Computed values

Formula  Case  Theory  Remark  Result
amorphous In-Zn oxide (In:Zn = 1:2)  Zn atom (bonded to 4 O; 3.07 Å from the defect) at interstitial H (charge -1; as a hydroxyl; nearest metals Zn at 2.7 Å, In at 2.7 Å, Zn at 2.8 Å, Zn at 3.1 Å and Zn at 3.1 Å)  HSE06 on r²SCAN geometries  such values missed their lab check; a learned potential made the glass; it may ionize in a larger cell; metals trap two of the electrons, and in HSE06 such forms are almost never as stable as charge +1; includes a lasting rearrangement of the glass  QCC C_Q for Zn-67 -28.9 MHz
hexagonal lanthanum(III) oxide  germanium-for-lanthanum substitution neighboring an oxygen interstitial, lowest formation energy configuration for each q  DD-r²SCAN  the pair may not be bound; not checked against measurements  relaxation volume of the defect with charge +1, electron chemical potential at the VBM -0.7 Å^3; relaxation volume in charge state +1 with the Fermi level at the conduction band minimum -0.2 Å^3; slope of defect formation energy vs. (001) biaxial tensile strain, charge state +1, Fermi level at VBM 225 meV/%; rate of change of the formation energy with uniaxial-stress tensile strain along [100], q = +1, Fermi energy at the valence band edge, lowest value over orientations -36 meV/%; maximum strain derivative of the defect formation energy over orientations, uniaxial tension along [100], charge state +1, Fermi level at the VBM 84 meV/%